{"compound": "wurtzite ZnO", "space_group": "P63mc", "system": "As on O's site, charge +1, spin 1, about C1 symmetry, nucleus: Zn with 3 O at 1.93 to 1.94 Å and 1 As at 2.47 Å, 2.47 Å from the atom with the most spin", "method": "r²SCAN on HSE06 geometries", "remark": "the isotropic part lacks core polarization", "isotropic ⁶⁷Zn hyperfine coupling a [MHz]": -12.7, "axial ⁶⁷Zn hyperfine coupling b (A∥ = a + 2b) [MHz]": 4.28}
{"compound": "InGaZnO4", "space_group": "P2/m", "system": "W on In's site next to a vacancy of Ga, Ga and Zn ordered in rows, charge +2, spin 1, on the In site with 6 O at a mean 2.19 Å, about C1 symmetry, nucleus: Zn with 4 O at 1.92 to 2.00 Å, 4.09 Å from the atom with the most spin", "method": "r²SCAN on HSE06 geometries", "remark": "the isotropic part lacks core polarization", "isotropic ⁶⁷Zn hyperfine coupling a [MHz]": -16.1, "axial ⁶⁷Zn hyperfine coupling b (A∥ = a + 2b) [MHz]": 2.70}
{"compound": "diamond cubic Si", "system": "Zn_Si-Zn_Si, charge +1, spin 1/2, about C2h symmetry, nucleus: Zn with 3 Si at 2.37 to 2.41 Å and 1 Zn at 2.77 Å, part of the defect, 2.37 Å from the atom with the most spin, mean of 2 alike", "method": "PBEsol on HSE06 geometries", "remark": "probably depends on the cell's size; sensitive to the k-mesh; the isotropic part lacks core polarization", "isotropic ⁶⁷Zn hyperfine coupling a [MHz]": -5.04, "axial ⁶⁷Zn hyperfine coupling b (A∥ = a + 2b) [MHz]": 4.10}